Computed values

WNa₂S₄ (space group Fd3̄m, no. 227) by HSE06 hybrid DFT => calculated least direct gap 2.62 eV, calculated band gap with spin-orbit coupling 2.61 eV, density 3.44 g/cm³, energy above competing phases 86 meV/atom
Cr₂₂Cd₇S₄₀(1 0 1̄) surface (space group C2, no. 5) by r2SCAN meta-GGA => surface energy 0.81 J/m²
AlGaBN₃ (space group P2₁, no. 4) by r2SCAN meta-GGA => calculated band gap 2.61 eV
Sc4As3 (space group R-3m) by r²SCAN+rVV10 => calculated band gap 0.00 eV
Li3NiMnAlMo2O8 (space group C222) by r²SCAN+U => bulk modulus 155 GPa
OsFe₃O₇ (space group P1̄, no. 2) by r²SCAN+U => bulk modulus 193 GPa
Cu3O4 (space group P21/c) by r²SCAN+U+rVV10 => density 5.59 g/cm³
NiTiGe (space group R3m, no. 160) by r2SCAN meta-GGA => net magnetic moment 0.00 μB per atom
HfCoYN₃ (space group Pmmn, no. 59) by r²SCANh => largest atomic moment 2.23 μB, magnetisation 0.00 T
Ni₂NbHf (space group P4/nmm, no. 129) by r2SCAN meta-GGA => density 10.82 g/cm³, energy above competing phases 99 meV/atom, cohesive energy 5.80 eV/atom, states at Fermi level 0.89 per eV per atom
Ti₂ZrC₃ (space group P3̄m1, no. 164) by r2SCAN meta-GGA => formation energy -0.93 eV per atom
Al₅Mo₃Ti₂ (space group P2₁/m, no. 11) by r2SCAN meta-GGA => density 5.61 g/cm³, energy above competing phases 31 meV/atom, cohesive energy 4.78 eV/atom, states at Fermi level 0.40 per eV per atom